N_O-H complex near the a-HfO2/a-InGa3Zn2O8 interface (0.6 Å into the amorphous InGa3Zn2O8 from interface 1) was studied in r2SCAN meta-GGA (remark: one site in one model; a metastable level in HSE06; the glass itself may hold the carrier; the passivant doesn't stay bonded at the defect; the same calculation in HSE06 missed its lab check), where its transition level above valence band of amorphous InGa3Zn2O8 (+1/0) equals 0.44 eV.